Calculated properties

r2SCAN+U run on Rb₂KMnF₆ [I4/mmm] finished: density = 3.61 g/cm³